Computed values

LiNbO3-type ZnGeO3; GW (G0W0 from PBE); theoretical energy gap: 3.62 eV